PBEsol+DMFT at 600 K with no U on the anions run on spinel CdFe₂O₄ finished: photon energy at α = 5 × 10⁴ cm⁻¹ for an insulator in DMFT = 2.7 eV, DMFT absorption coefficient at 633 nm = 1.1 per μm, DMFT reflectance at 633 nm = 14 %, paramagnetic-phase gap from DMFT optics = 1.3 eV, DMFT solar absorptance of an insulating film 200 nm thick = 23 % [observed: band gap = 2.3 eV (n-type electrode)]
r2SCAN+DMFT at 600 K with no U on the anions run on SrV₂O₆ (space group Pnma, no. 62) finished: photon energy at α = 5 × 10⁴ cm⁻¹ for an insulator in DMFT = 3.3 eV, DMFT solar absorptance of an insulating film 200 nm thick = 3 %, DMFT absorption coefficient at 633 nm = 0.0 per μm, DMFT reflectance at 633 nm = 16 %, paramagnetic-phase gap from DMFT optics = 3.3 eV
r2SCAN+DMFT at 600 K with no U on the anions run on pseudobrookite CoTi₂O₅ finished: photon energy at α = 5 × 10⁴ cm⁻¹ for an insulator in DMFT = 2.9 eV, DMFT solar absorptance of an insulating film 200 nm thick = 12 %, DMFT absorption coefficient at 633 nm = 0.0 per μm, DMFT reflectance at 633 nm = 17 %, paramagnetic-phase gap from DMFT optics = 2.3 eV
PBEsol+DMFT at 600 K with no U on the anions run on wilhelmkleinite (ZnFe₂(AsO₄)₂(OH)₂) finished: photon energy at α = 5 × 10⁴ cm⁻¹ for an insulator in DMFT = 3.7 eV, DMFT absorption coefficient at 633 nm = 0.0 per μm, DMFT reflectance at 633 nm = 10 %, paramagnetic-phase gap from DMFT optics = 2.6 eV, DMFT solar absorptance of an insulating film 200 nm thick = 2 %
PBEsol+DMFT at 600 K with no U on the anions run on distorted infinite-layer CaFeO₂ finished: photon energy at α = 5 × 10⁴ cm⁻¹ for an insulator in DMFT = 1.9 eV, DMFT absorption coefficient at 633 nm = 5.5 per μm, DMFT reflectance at 633 nm = 17 %, paramagnetic-phase gap from DMFT optics = 1.1 eV, DMFT solar absorptance of an insulating film 200 nm thick = 50 %
PBEsol+DMFT at 600 K with no U on the anions run on Fe₂O(PO₄) (space group C2/c, no. 15) (remark: with a gap that is probably too wide) finished: photon energy at α = 5 × 10⁴ cm⁻¹ for an insulator in DMFT = 4.2 eV, DMFT absorption coefficient at 633 nm = 0.0 per μm, DMFT reflectance at 633 nm = 8 %, paramagnetic-phase gap from DMFT optics = 3.1 eV, α_sol (200 nm film, DMFT) = 0.8 %